Sr2Zn2OSe2F2 (space group I4/mmm) by SevenNet-l3i5 (machine-learned potential) -> elastic stiffness coefficient c<sub>44</sub> 22.71 GPa, Hill-averaged Poisson ratio 0.327, longitudinal wave velocity of the polycrystalline aggregate 4.329 km/s, S-wave velocity of the polycrystalline material 2.196 km/s, Θ<sub>D</sub> (elastic) 278.9 K
CsKO (space group No. 160) by MACE-MPA-0 (machine-learned potential) (remark: doubtful: it relaxed to a cell whose proportions differ from the given one's by over 8%) -> elastic stiffness coefficient c<sub>44</sub> 1.04 GPa, Hill-averaged Poisson ratio 0.312
CaO (space group No. 194) by PET-OMAD-S (machine-learned potential) -> elastic stiffness coefficient c<sub>44</sub> 61.29 GPa, Hill-averaged Poisson ratio 0.328 [observed: CaO (lime, Fm-3m): Poisson's ratio 0.21]
Cd2SnSiAs4 (space group I-4) by PET-OMAD-S (machine-learned potential) -> elastic stiffness coefficient c<sub>44</sub> 34.08 GPa, Hill-averaged Poisson ratio 0.307, longitudinal wave velocity of the polycrystalline aggregate 4.149 km/s, S-wave velocity of the polycrystalline material 2.189 km/s, Θ<sub>D</sub> (elastic) 246.5 K
NaCa<sub>2</sub>PO (space group No. 123) by PET-OMAD-S+D3(BJ) (machine-learned potential) -> elastic stiffness coefficient c<sub>44</sub> 42.44 GPa, Hill-averaged Poisson ratio 0.193, longitudinal wave velocity of the polycrystalline aggregate 7.117 km/s, S-wave velocity of the polycrystalline material 4.391 km/s, Θ<sub>D</sub> (elastic) 553.6 K
La<sub>2</sub>Cr<sub>2</sub>O<sub>3</sub>Te<sub>2</sub> (space group No. 139) by PET-OMat-S (machine-learned potential) (remark: not the ground state) -> elastic stiffness coefficient c<sub>44</sub> 8.49 GPa, Hill-averaged Poisson ratio 0.357, longitudinal wave velocity of the polycrystalline aggregate 4.001 km/s, S-wave velocity of the polycrystalline material 1.889 km/s, Θ<sub>D</sub> (elastic) 230.7 K
Ti<sub>2</sub>TaAlC<sub>2</sub> (space group No. 156) by MACE-MPA-0 (machine-learned potential) -> elastic stiffness coefficient c<sub>44</sub> 111.9 GPa, Hill-averaged Poisson ratio 0.220, longitudinal wave velocity of the polycrystalline aggregate 6.840 km/s, S-wave velocity of the polycrystalline material 4.098 km/s, Θ<sub>D</sub> (elastic) 576.1 K
K2AuCuTe2 (space group P-6m2) by DFT-PBEsol -> elastic stiffness coefficient c<sub>44</sub> 11.88 GPa, Hill-averaged Poisson ratio 0.286, longitudinal wave velocity of the polycrystalline aggregate 3.104 km/s, S-wave velocity of the polycrystalline material 1.700 km/s, Θ<sub>D</sub> (elastic) 182.4 K
TiPd<sub>5</sub>Sb (space group No. 123) by PET-OMat-S (machine-learned potential) -> elastic stiffness coefficient c<sub>44</sub> 69.75 GPa, Hill-averaged Poisson ratio 0.330, longitudinal wave velocity of the polycrystalline aggregate 4.652 km/s, S-wave velocity of the polycrystalline material 2.343 km/s, Θ<sub>D</sub> (elastic) 304.0 K
CuAlTe2 (space group R3m) by MACE-MPA-0 (machine-learned potential) -> elastic stiffness coefficient c<sub>44</sub> 14.46 GPa, Hill-averaged Poisson ratio 0.332, longitudinal wave velocity of the polycrystalline aggregate 3.726 km/s, S-wave velocity of the polycrystalline material 1.870 km/s, Θ<sub>D</sub> (elastic) 205.1 K [observed: CuAlTe2 (chalcopyrite, I-42d): Debye temperature 303 K]
Hf<sub>2</sub>NbInC (space group No. 123) by DFT-PBEsol -> elastic stiffness coefficient c<sub>44</sub> 54.69 GPa, Hill-averaged Poisson ratio 0.318, longitudinal wave velocity of the polycrystalline aggregate 4.811 km/s, S-wave velocity of the polycrystalline material 2.483 km/s, Θ<sub>D</sub> (elastic) 320.3 K
Cd<sub>2</sub>AgZn (space group No. 99) by DFT-PBEsol -> elastic stiffness coefficient c<sub>44</sub> 19.61 GPa, intraband plasma frequency ω<sub>p</sub> (isotropic average) 8.583 eV, free-carrier plasma energy in the ab plane 8.565 eV, c-axis unscreened plasma energy 8.620 eV, directionally averaged resistivity–mean free path product 9.645 10⁻¹⁶ Ω m², product of resistivity and electron mean free path in the ab plane 9.693 10⁻¹⁶ Ω m²
CdSiF<sub>6</sub> (space group No. 148) by SevenNet-0 (machine-learned potential) -> elastic stiffness coefficient c<sub>44</sub> 33.21 GPa, Hill-averaged Poisson ratio 0.176, longitudinal wave velocity of the polycrystalline aggregate 3.723 km/s, S-wave velocity of the polycrystalline material 2.335 km/s, Θ<sub>D</sub> (elastic) 320.6 K
RbBrF2 (space group P63/mmc) by DFT-PBEsol -> elastic stiffness coefficient c<sub>44</sub> -0.98 GPa
Mg<sub>3</sub>IrGa<sub>3</sub>Ge<sub>2</sub> (space group No. 189) by MACE-MPA-0 (machine-learned potential) -> elastic stiffness coefficient c<sub>44</sub> 32.08 GPa, Hill-averaged Poisson ratio 0.350, longitudinal wave velocity of the polycrystalline aggregate 3.975 km/s, S-wave velocity of the polycrystalline material 1.911 km/s, Θ<sub>D</sub> (elastic) 243.5 K
Sr<sub>2</sub>SF<sub>2</sub> (space group No. 139) by SevenNet-l3i5+D3(BJ) (machine-learned potential) -> elastic stiffness coefficient c<sub>44</sub> 9.53 GPa, maximum zone-centre phonon frequency ω<sub>max</sub> of the modelled cell 333.9 cm⁻¹, Hill-averaged Poisson ratio 0.338, longitudinal wave velocity of the polycrystalline aggregate 4.538 km/s, S-wave velocity of the polycrystalline material 2.243 km/s, Θ<sub>D</sub> (elastic) 279.2 K
IrCo3GeSi3 (space group R3) by PET-OMat-S (machine-learned potential) -> elastic stiffness coefficient c<sub>44</sub> 84.57 GPa, Hill-averaged Poisson ratio 0.317, longitudinal wave velocity of the polycrystalline aggregate 5.867 km/s, S-wave velocity of the polycrystalline material 3.037 km/s, Θ<sub>D</sub> (elastic) 442.0 K
TiOsCoGa (space group No. 216) by DFT-PBEsol -> elastic stiffness coefficient c<sub>44</sub> 122.7 GPa, Hill-averaged Poisson ratio 0.298, longitudinal wave velocity of the polycrystalline aggregate 5.713 km/s, S-wave velocity of the polycrystalline material 3.064 km/s, Θ<sub>D</sub> (elastic) 432.8 K
Zr3PtRh2Zn3 (space group P-62m) by PET-OMat-S (machine-learned potential) -> elastic stiffness coefficient c<sub>44</sub> 53.52 GPa, Hill-averaged Poisson ratio 0.370, longitudinal wave velocity of the polycrystalline aggregate 4.543 km/s, S-wave velocity of the polycrystalline material 2.061 km/s, Θ<sub>D</sub> (elastic) 267.5 K
TlNaCu<sub>2</sub>Se<sub>2</sub> (space group No. 164) by DFT-PBEsol -> elastic stiffness coefficient c<sub>44</sub> 15.75 GPa, Hill-averaged Poisson ratio 0.304, longitudinal wave velocity of the polycrystalline aggregate 3.306 km/s, S-wave velocity of the polycrystalline material 1.755 km/s, Θ<sub>D</sub> (elastic) 210.8 K
Rh<sub>2</sub>CuSi (space group No. 123) by MACE-MPA-0 (machine-learned potential) -> elastic stiffness coefficient c<sub>44</sub> 94.05 GPa, Hill-averaged Poisson ratio 0.339, longitudinal wave velocity of the polycrystalline aggregate 5.674 km/s, S-wave velocity of the polycrystalline material 2.802 km/s, Θ<sub>D</sub> (elastic) 397.6 K
VRh<sub>2</sub>Ga (space group No. 123) by PET-MAD-S 1.6 (machine-learned potential) -> elastic stiffness coefficient c<sub>44</sub> 101.4 GPa, Hill-averaged Poisson ratio 0.320, longitudinal wave velocity of the polycrystalline aggregate 5.585 km/s, S-wave velocity of the polycrystalline material 2.873 km/s, Θ<sub>D</sub> (elastic) 401.7 K
rhombohedral Ge4SSeTe2 (space group R-3m, no. 166) by DFT-PBEsol -> elastic stiffness coefficient c<sub>44</sub> 67.93 GPa, Hill-averaged Poisson ratio 0.201, longitudinal wave velocity of the polycrystalline aggregate 4.547 km/s, S-wave velocity of the polycrystalline material 2.783 km/s, Θ<sub>D</sub> (elastic) 322.2 K
trigonal Hg4SSeTe2 (space group P3m1, no. 156) by Stillinger-Weber (force field) -> elastic stiffness coefficient c<sub>44</sub> 15.25 GPa, Hill-averaged Poisson ratio 0.350, longitudinal wave velocity of the polycrystalline aggregate 2.946 km/s, S-wave velocity of the polycrystalline material 1.416 km/s, Θ<sub>D</sub> (elastic) 152.7 K